{"compound": "CaIr2SiGe", "space_group": "P4/nmm", "system": "(100) surface, 6.2 Å film", "method": "GGA-PBEsol", "E_vac − EF [eV]": 4.20}
{"compound": "Hf5RhSb2", "space_group": "I4/mcm, #140", "method": "PET-MAD-S 1.6 (machine-learned potential)", "wavenumber of the lowest-lying optical phonon at the Brillouin zone centre (negative if imaginary) [1/cm]": 47.94}
{"compound": "Sn2STe", "space_group": "Pmc21", "method": "SCAN", "remark": "doubtful: it includes the strain energy of another functional's geometry", "E_form [eV per atom]": -0.30}
{"compound": "PdCuSn", "space_group": "P4/nmm, #129", "method": "r²SCAN", "unit-cell edge length a [Å]": 3.932, "unit-cell parameter c [Å]": 6.512, "calculated density [g/cm^3]": 9.522, "mean NN distance [Å]": 2.683, "average distance between Pd and its 9 nearest neighbours [Å]": 2.725}
{"compound": "WMoS2Te2", "space_group": "R3m", "system": "Br substituting for S (next to 3 Mo), 1 in 8", "method": "mBEEF", "remark": "doubtful: it includes the strain energy of another functional's geometry", "substitutional energy [eV]": 1.16}
{"compound": "Ba2ScZrO6", "space_group": "Fm-3m", "method": "LDA", "density of electronic states g(E) within roughly 0.4 eV on either side of the Fermi level [states/eV per atom]": 0.722}
{"compound": "Zr6N2O", "space_group": "Pnnm", "method": "GGA-PBEsol", "density of electronic states g(E) within roughly 0.4 eV on either side of the Fermi level [states/eV per atom]": 0.695}
{"compound": "Ge2Si2C", "space_group": "Imm2, #44", "system": "(100) slab, thickness t = 7.1 Å", "method": "AM05", "remark": "doubtful: the cells may differ in a second way, such as a distortion that only some of them made, so their differences needn't come from the stated change", "density of electronic states g(E) within roughly 0.2 eV on either side of the Fermi level [states/eV per atom]": 0.239}